First-principles data

A defect pair of Ti substituting for Al and Zr substituting for Al (Ti_Al–Zr_Al) in wurtzite AlN (P6_3mc) (defect charge of -2) was studied in r2SCAN meta-GGA (remark: such values missed their lab check, which had only other elements), where its initial-state Al 2p binding-energy shift from the perfect crystal (mean over 2 atoms 2.7 Å from the defect's centre) equals -1.27 eV, its initial-state Al 2p binding-energy shift from the perfect crystal (mean over 2 atoms 2.9 Å from the defect's centre) equals -1.25 eV, its initial-state Al 2p binding-energy shift from the perfect crystal (one atom 3.3 Å from the defect's centre) equals -0.94 eV, its initial-state Al 2p binding-energy shift from the perfect crystal (one atom 3.6 Å from the defect's centre) equals -0.73 eV and its initial-state Al 2p binding-energy shift from the perfect crystal (mean over 2 atoms 4.2 Å from the defect's centre) equals -0.72 eV.